DFT results

1. VPt$_2$Si$_3$ (Pmc2$_1$): PET-OMAD-S (machine-learned potential) (remark: without LO-TO splitting) highest zone-center phonon 420 cm⁻¹
2. ordered Ge$_{0.25}$Si$_{0.75}$O$_2$ (P3), -2% biaxial strain in the (11-20) plane: PBE hole mass (harmonic mean over directions) 1.905 m_e
3. Pb$_2$MgS$_2$Se (P$\bar{3}$m1), +3% biaxial strain in the (0001) plane: PBEsol volume 24.4 Å³ per atom
4. ordered Ba$_{0.5}$Sr$_{0.5}$O$_2$ (I422): PBEsol electron effective mass 0.59 electron masses
5. BaPbZr2O6 (Pmm2): r2SCAN+rVV10 electron effective mass 0.71 electron masses
6. half-Heusler LuNiBi, -1.5% biaxial strain in the (001) plane, other dimensions held: MACE-MPA-0+D3(BJ) (machine-learned potential) (remark: without LO-TO splitting) highest zone-center phonon 181 cm⁻¹
7. beta-gallium selenide (P6$_3$/mmc), -1.2% biaxial strain in the (0001) plane: PBE+D3(BJ) hole mass (harmonic mean over directions) 0.251 m_e, energy relative to the unstrained cell 2.820 meV/atom, mean in-plane stress, positive in tension -1.409 GPa; vs observed: unstrained GaSe (hexagonal, P63/mmc): hole mass 0.8 m_e (in the basal plane)
8. Hf$_3$Ge$_3$N$_8$ (R3): PBE0@PBE calculated smallest direct gap 3.293 eV
9. ordered Cd$_{0.5}$Zn$_{0.5}$Te (P3m1), +1.5% uniaxial strain along [11-20]: PBEsol (remark: without LO-TO splitting) highest zone-center phonon 175 cm⁻¹
10. ψ-Au$_3$In$_2$, -0.5% uniaxial strain along [11-20]: PET-OMat-S (machine-learned potential) energy relative to the unstrained cell -0.165 meV/atom, uniaxial stress, positive in tension 0.392 GPa
11. Pb2SSe, sheet, +1% uniaxial strain along a shortest lattice vector: PBEsol energy relative to the unstrained cell 0.499 meV/atom, uniaxial stress, positive in tension 0.353 N/m
12. LuNbMo$_4$ (F$\bar{4}$3m): PBEsol density 10.26 g/cm³, mean distance to the nearest neighbour 2.801 Å, lattice constant a 7.500 Å, mean distance from the Lu site to its 16 nearest neighbours 3.144 Å
13. Cu2F3 (R-3c): HSEsol calculated band gap 0.00 eV
14. LaLuAl$_2$O$_6$ (P$\bar{3}$m1): MACE-MPA-0 (machine-learned potential) lowest optical phonon at the zone centre (negative if imaginary) 84.62 cm⁻¹
15. Na$_2$La$_2$O$_3$Se (Imm2): PBE+D3(BJ) (remark: doubtful) hole mass (harmonic mean over directions) 0.865 m_e
16. SnSiO4 (Cmmm): HSE06 calculated smallest direct gap 3.713 eV